Calculated properties

Crystal; System; Theory; Remark; Segregation energy from a substitutional site in bulk NiSi2 (negative if bound) [eV]
Al substituting for Ni at the Σ5 (210)[001] symmetric tilt grain boundary in fluorite NiSi2; substituting on the most open Ni site, one solute atom per 1.30 nm²; DFT-r2SCAN; not checked against measurements; -1.36